Calculated properties

Mo on Al's site in a stack of amorphous Al2O3 between Mo(110) electrodes with 6.2 more O per nm² (1.9 Å from the electrode's outer plane at interface 1, at a site bonded to 5 O, 8.9×10¹³ per cm²) was studied in HSE (remark: one site in one model; includes another atom's leaving its site; includes a wider rearrangement of the stack; a hybrid's energy for a metal is a doubtful reference; not checked against measurements), where its formation energy at the electrode's Fermi level (against bcc Mo and fcc Al) equals 2.51 eV.